LaScAl2O6 [P-3m1], +1.5% uniaxial strain along [11-20], other dimensions held; r2SCAN; onset of strong absorption (10 per μm): 5.010 eV; reflectance at 589 nm: 11.28 %; refractive index at 589 nm: 2.011; extinction coefficient at 589 nm: 0.000; refractive index at 193 nm: 2.295; extinction coefficient at 193 nm: 0.531
orthorhombic BCaF<sub>5</sub> [Pmn2<sub>1</sub>, orthorhombic]; HSE12; onset of strong absorption (10 per μm): 11.19 eV; reflectance at 589 nm: 2.760 %; refractive index at 589 nm: 1.398; extinction coefficient at 589 nm: 0.000; refractive index at 193 nm: 1.447; extinction coefficient at 193 nm: 0.000
trigonal Hf<sub>2</sub>N<sub>2</sub>Se [P-3m1, trigonal]; HSE12; onset of strong absorption (10 per μm): 3.882 eV; reflectance at 589 nm: 23.74 %; refractive index at 589 nm: 2.901; extinction coefficient at 589 nm: 0.000; refractive index at 193 nm: 2.717; extinction coefficient at 193 nm: 2.199
cubic H<sub>4</sub>Si [I-43m, cubic]; r2SCAN0; onset of strong absorption (10 per μm): 9.304 eV; reflectance at 589 nm: 4.206 %; refractive index at 589 nm: 1.516; extinction coefficient at 589 nm: 0.000; refractive index at 193 nm: 1.701; extinction coefficient at 193 nm: 0.000
monoclinic Li<sub>6</sub>N<sub>8</sub>NbPb<sub>4</sub>Ta [C2, monoclinic], on the lattice of Li6Ba4TaNbN8; HSE06; onset of strong absorption (10 per μm): 2.555 eV; reflectance at 589 nm: 29.06 %; refractive index at 589 nm: 3.338; extinction coefficient at 589 nm: 0.023; refractive index at 193 nm: 1.938; extinction coefficient at 193 nm: 2.341
monoclinic GeO<sub>8</sub>SiZn<sub>4</sub> [C2/m, monoclinic]; PBEsol; onset of strong absorption (10 per μm): 3.825 eV; reflectance at 589 nm: 13.37 %; refractive index at 589 nm: 2.152; extinction coefficient at 589 nm: 0.018; refractive index at 193 nm: 2.229; extinction coefficient at 193 nm: 0.490
CsMg3ZnPAs2 [Pmm2]; GW (G0W0 from r2SCAN); onset of strong absorption (10 per μm): 3.152 eV; reflectance at 589 nm: 24.19 %; refractive index at 589 nm: 2.936; extinction coefficient at 589 nm: 0.015; refractive index at 193 nm: 1.494; extinction coefficient at 193 nm: 2.325
rhombohedral Ba<sub>2</sub>BiO<sub>6</sub>Sb, -1% biaxial strain in the (0001) plane; GW (G0W0 from HSE06); onset of strong absorption (10 per μm): 4.568 eV; reflectance at 589 nm: 13.01 %; refractive index at 589 nm: 2.128; extinction coefficient at 589 nm: 0.000; refractive index at 193 nm: 2.588; extinction coefficient at 193 nm: 1.006
trigonal lead magnesium chloride (PbMg<sub>2</sub>Cl<sub>6</sub>) [P-31m, trigonal], +3.38% shear strain between [1-100] and [11-20]; PBEsol; onset of strong absorption (10 per μm): 4.184 eV; reflectance at 589 nm: 12.26 %; refractive index at 589 nm: 2.078; extinction coefficient at 589 nm: 0.000; refractive index at 193 nm: 1.313; extinction coefficient at 193 nm: 0.778
rhombohedral Al<sub>5</sub>AsIn<sub>2</sub>Sb<sub>6</sub> [R3m, rhombohedral]; TASK; onset of strong absorption (10 per μm): 2.640 eV; reflectance at 589 nm: 29.90 %; refractive index at 589 nm: 3.411; extinction coefficient at 589 nm: 0.076; refractive index at 193 nm: 1.201; extinction coefficient at 193 nm: 2.532
monoclinic hafnium zirconium molybdenum oxide (HfZrMo<sub>4</sub>O<sub>16</sub>) [C2, monoclinic], -1% biaxial strain in the (001) plane; PBEsol; onset of strong absorption (10 per μm): 3.337 eV; reflectance at 589 nm: 19.89 %; refractive index at 589 nm: 2.610; extinction coefficient at 589 nm: 0.000; refractive index at 193 nm: 2.149; extinction coefficient at 193 nm: 1.205
orthorhombic BiO<sub>9</sub>Pb<sub>2</sub>ScSn<sub>2</sub> [Cmmm, orthorhombic]; PBEsol; onset of strong absorption (10 per μm): 2.814 eV; reflectance at 589 nm: 25.38 %; refractive index at 589 nm: 3.030; extinction coefficient at 589 nm: 0.032; refractive index at 193 nm: 1.977; extinction coefficient at 193 nm: 2.086
monoclinic cobalt chloride (CoCl<sub>3</sub>) [C2/m, monoclinic]; GW (G0W0 from HSE06); onset of strong absorption (10 per μm): 4.686 eV; reflectance at 589 nm: 13.31 %; refractive index at 589 nm: 2.149; extinction coefficient at 589 nm: 0.000; refractive index at 193 nm: 2.309; extinction coefficient at 193 nm: 1.600
triclinic Li<sub>4</sub>S<sub>6</sub>SiSn [P1, triclinic]; r2SCANh; onset of strong absorption (10 per μm): 3.896 eV; reflectance at 589 nm: 13.85 %; refractive index at 589 nm: 2.185; extinction coefficient at 589 nm: 0.000; refractive index at 193 nm: 2.646; extinction coefficient at 193 nm: 1.194
monoclinic potassium gold copper telluride (K<sub>2</sub>AuCuTe<sub>2</sub>) [C2/m, monoclinic]; PBEsol; onset of strong absorption (10 per μm): 1.545 eV; reflectance at 589 nm: 19.34 %; refractive index at 589 nm: 2.243; extinction coefficient at 589 nm: 0.778; refractive index at 193 nm: 1.203; extinction coefficient at 193 nm: 1.351
monoclinic magnesium tantalum oxide (Mg<sub>2</sub>Ta<sub>2</sub>O<sub>7</sub>) [C2/m, monoclinic]; PBEsol; onset of strong absorption (10 per μm): 4.516 eV; reflectance at 589 nm: 11.89 %; refractive index at 589 nm: 2.052; extinction coefficient at 589 nm: 0.000; refractive index at 193 nm: 2.414; extinction coefficient at 193 nm: 0.721
trigonal CSi [P3m1, trigonal], +0.75% shear strain between [11-20] and [0001]; mBJ; onset of strong absorption (10 per μm): 5.571 eV; reflectance at 589 nm: 18.64 %; refractive index at 589 nm: 2.519; extinction coefficient at 589 nm: 0.000; refractive index at 193 nm: 3.814; extinction coefficient at 193 nm: 0.720 [lab value: unstrained CSi (α, P63mc): refractive index = 2.63]
monoclinic B<sub>2</sub>Cu<sub>2</sub>S<sub>3</sub>Se [Pc, monoclinic], -3% uniaxial strain along [100]; PBEsol; onset of strong absorption (10 per μm): 2.694 eV; reflectance at 589 nm: 31.02 %; refractive index at 589 nm: 3.514; extinction coefficient at 589 nm: 0.037; refractive index at 193 nm: 2.637; extinction coefficient at 193 nm: 1.581
CSe2 [Cmce]; r2SCAN+rVV10; onset of strong absorption (10 per μm): 2.515 eV; reflectance at 589 nm: 25.55 %; refractive index at 589 nm: 3.044; extinction coefficient at 589 nm: 0.002; refractive index at 193 nm: 1.353; extinction coefficient at 193 nm: 0.513
orthorhombic Ca<sub>3</sub>PSb [Pmmn, orthorhombic], on the lattice of Sr3PSb; PBEsol; onset of strong absorption (10 per μm): 1.512 eV; reflectance at 589 nm: 42.37 %; refractive index at 589 nm: 4.058; extinction coefficient at 589 nm: 1.608; refractive index at 193 nm: 0.784; extinction coefficient at 193 nm: 1.690
monoclinic PtS<sub>3</sub>SeSn [Pm, monoclinic]; rev-vdW-DF2; onset of strong absorption (10 per μm): 1.376 eV; reflectance at 589 nm: 46.62 %; refractive index at 589 nm: 4.544; extinction coefficient at 589 nm: 1.820; refractive index at 193 nm: 1.748; extinction coefficient at 193 nm: 1.969
monoclinic CuF<sub>2</sub>H<sub>4</sub>O<sub>2</sub> [C2/m, monoclinic]; rev-vdW-DF2; onset of strong absorption (10 per μm): 3.940 eV; reflectance at 589 nm: 6.139 %; refractive index at 589 nm: 1.659; extinction coefficient at 589 nm: 0.015; refractive index at 193 nm: 1.640; extinction coefficient at 193 nm: 0.203 [lab value: refractive index = 1.534 (monoclinic, at 589 nm, greatest principal value)]
tetragonal AlO<sub>2</sub>SY [P4mm, tetragonal]; TASK; onset of strong absorption (10 per μm): 5.957 eV; reflectance at 589 nm: 10.96 %; refractive index at 589 nm: 1.990; extinction coefficient at 589 nm: 0.000; refractive index at 193 nm: 2.674; extinction coefficient at 193 nm: 0.382
tetragonal tungsten molybdenum oxide (W<sub>3</sub>MoO<sub>12</sub>) [I4mm, tetragonal], +1.2% uniaxial strain along [100]; PBEsol; onset of strong absorption (10 per μm): 1.863 eV; reflectance at 589 nm: 22.43 %; refractive index at 589 nm: 2.690; refractive index at 193 nm: 1.481; extinction coefficient at 193 nm: 0.764